Calculated properties

Compound & Space group & System & Theory & Remark & Result \\
\hline
Hf$_2$SSe$_2$Te & P3m1, No. 156 & +1.5% uniaxial strain along [11-20], other dimensions held & BEEF-vdW & - & density of states within about 0.2 eV of the Fermi level 0.217 states/eV per atom; energy relative to the unstrained cell 1.503 meV/atom; uniaxial stress, positive in tension 1.301 GPa \\
Sc2SbSe & R3m & - & DFT (LDA) & without LO-TO splitting & highest zone-center phonon 251 cm⁻¹ \\
Sr2CN2F2 & P-3m1 & - & DFT-PBEsol & - & bulk modulus 67 GPa \\
Sc$_2$CF$_2$ & P$\bar{3}$m1, No. 164 & - & DFT-HSE06 & - & theoretical smallest direct gap 2.422 eV \\